{"compound": "cubic RuSc2", "space_group": "Fd-3m", "method": "DFT-PBEsol", "density [g/cm³]": 5.73, "energy above competing phases [meV/atom]": 83, "states at Fermi level [per eV per atom]": 0.71}
{"compound": "orthorhombic RuSb (011) surface", "space_group": "Pnma", "method": "r2SCAN+rVV10", "surface energy [J/m2]": 1.63}
{"compound": "orthorhombic Co6FeMn5", "space_group": "Cmmm", "method": "DFT-r2SCAN", "volume [Å³/atom]": 11.4}
{"compound": "monoclinic C6N4S2Cl2", "space_group": "P2_1/c", "method": "r2SCAN+rVV10", "density [g/cm³]": 2.09, "energy above competing phases [meV/atom]": 257, "cohesive energy [eV/atom]": 5.13}
{"compound": "tetragonal SrLi2P2", "space_group": "I4/mmm", "method": "DFT-r2SCAN", "Debye mean of the sound speeds [km/s]": 4.34, "highest sound speed in any direction [km/s]": 6.66, "lowest sound speed in any direction [km/s]": 3.52, "acoustic impedance of a polycrystal [MRayl]": 18.1, "least lattice thermal conductivity at 300 K by Cahill's model [W/(m K)]": 0.97}
{"compound": "Cu2ZnSiTeSe3", "space_group": "P1", "method": "HSE06+D3", "calculated band gap [eV]": 1.97}
{"compound": "Gd7Sc8VO16", "space_group": "R-3m", "method": "DFT-r2SCAN", "remark": "the magnetic order is undecided", "net magnetic moment [μB/atom]": 0.13}
{"compound": "orthorhombic ordered VTe0.0625Se0.9375", "space_group": "Fmm2", "method": "DFT-r2SCAN", "net magnetic moment [μB/atom]": 0.00}
{"compound": "TeSeO4", "space_group": "Ima2", "method": "DFT-HSE06", "formation energy [eV/atom]": -0.81}
{"compound": "CsBeAsO4", "space_group": "Pna21", "system": "(210) surface", "method": "DFT-r2SCAN", "surface energy [J/m2]": 0.47}
{"compound": "tetragonal InTh2 (110) surface", "space_group": "I4/mcm", "method": "r2SCAN+rVV10", "surface energy [J/m2]": 1.48}
{"compound": "orthorhombic AgTl4Br4F", "space_group": "Immm", "method": "HSE06+D3", "calculated least direct gap [eV]": 2.75, "calculated band gap with spin-orbit coupling [eV]": 2.39, "density [g/cm³]": 6.85, "energy above competing phases [meV/atom]": 62}